DFT results

[r2SCAN] CuAl2Cr3S8 (space group No. 160), (11-20) slab: molecular CH4 adsorption energy (DFT, r2SCAN) = -0.14 eV
[r2SCAN] Sc5Pd2Ga5 (space group Immm), (012) surface: workfunction = 3.86 eV
[r2SCAN+rVV10] AgSn3Se4 (space group No. 65): modulus of rigidity (G) = 23 GPa, Young's modulus = 61 GPa
[r2SCAN] NiCu8 (space group No. 164): mass per unit volume = 9.26 g/cm^3, E_hull (compound itself excluded from the hull) = 8 meV atom⁻¹, cohesive energy = 3.97 eV/atom, electronic DOS g(EF) = 0.35 per eV per atom
[r2SCAN] NbZn2Al (space group P4/mmm), (111) surface: surface energy σ = 1.94 J m-2
[r2SCAN+rVV10] sillenite-type Bi12GaO20, (210) slab: surface energy σ = 0.78 J m-2
[r2SCAN] Zn16Si16Sb31P (space group No. 5), (11-1) slab: surface energy σ = 0.62 J m-2
[HSEsol] CsGe26Te27 (space group No. 225), nonmagnetic calculation: mass per unit volume = 6.36 g/cm^3
[PBEsol] Nb5Pd4P4 (space group No. 87): formation energy = -0.85 eV/atom
[r2SCAN] Mg7SiN6 (space group No. 72), (112) slab: E_vac − E_VBM = 3.49 eV
[r2SCAN+rVV10] strontium monosilicide (space group No. 71): mass per unit volume = 3.47 g/cm^3, E_hull (compound itself excluded from the hull) = 48 meV atom⁻¹, cohesive energy = 3.90 eV/atom, electronic DOS g(EF) = 0.27 per eV per atom [measured: SrSi (CrB type (CaSi isotype), Cmcm): density 3.39 g/cm³ (single crystal)]
[BEEF-vdW] Cu3Sn (space group No. 59): formation energy = 0.01 eV/atom [measured: formation enthalpy -32.8 kJ/mol (orthorhombic Cu3Ti type)]